## CaPd2As2, (100) film, about 9 Å thick (on the ordered crystal's own axes), with Si for the outermost As
DFT-PBE results
remark: doubtful
density of states within about 0.2 eV of the Fermi energy: 0.601 states/eV per atom

## β-Ge3N4 in P63/m
DFT-HSE06 results
theoretical smallest valence-to-conduction band gap at the same k-point: 3.524 eV